DFT results

According to r2SCAN+rVV10 on rev-vdW-DF2 geometries, an ordered monolayer of the alcohol C10H5F17O (R-OH → RO* + ½ H2, R = 1H,1H,2H,2H-perfluorodecyl) on uncoated RuAl(110) substrate (molecular coverage 2.28 nm⁻², 2 per periodic cell) (remark: not checked against measurements; r2SCAN+rVV10's magnetism here may be an artefact) has a reaction energy per molecule (from the uncoated surface and the gas, negative if favourable) of -1.83 eV and a work function of the uncoated surface of 4.82 eV.